Computed values

crystal	symmetry	case	functional	remark	surface energy [J/m2]
ordered Hg$_{1.5}$Cd$_{0.5}$GaSCl$_{3}$(10$\bar{1}$) surface	P$\bar{1}$	-	DFT (r2SCAN)	-	0.09
Nb$_{7}$Zr(321) surface	Im$\bar{3}$m	-	DFT (r2SCAN)	-	2.25
VLiN$_{2}$(211) surface	I$\bar{4}$2d	-	DFT (r2SCAN)	may be polar	1.80
SnPtS$_{4}$(0001) surface	R$\bar{3}$m	-	r2SCAN+rVV10	-	0.15
Be$_{5}$CdSe$_{6}$(116) surface	P$\bar{4}$m2	-	DFT (r2SCAN)	-	0.45
CaGe$_{2}$O$_{5}$(100) surface	Pbam	-	DFT (r2SCAN)	-	1.18
Ga4Al6BiSb7As2(102) slab	P1, triclinic	-	DFT (r2SCAN)	-	0.62
BiPbTe$_{2}$I(001) surface	P2$_{1}$/m	-	r2SCAN+rVV10	-	0.14
ordered PbSe$_{0.5}$S$_{0.5}$(11$\bar{2}$6) surface	R$\bar{3}$m	-	DFT (r2SCAN)	-	0.32
TaPd2	Immm	(010) surface	r2SCAN+rVV10	-	2.52
FeNbO$_{4}$ (iron(III) niobate)	Pmmn	(100) surface plane	r2SCAN+U	-	0.71
β-CrPO4	Cmcm	(011) surface	r2SCAN+U	-	1.25
K$_{2}$GeH$_{2}$(100) surface	P2$_{1}$/m	-	DFT (r2SCAN)	-	0.15
ReW$_{2}$C$_{3}$(10$\bar{1}$2) surface	P6$_{3}$/mmc	-	DFT (r2SCAN)	-	3.67
K$_{4}$Rb$_{2}$O(100) surface	P2$_{1}$/m	-	DFT (r2SCAN)	perhaps lowered by a distortion	0.11
TaTe$_{5}$(021) surface	Cmcm	-	r2SCAN+rVV10	perhaps lowered by a distortion	0.22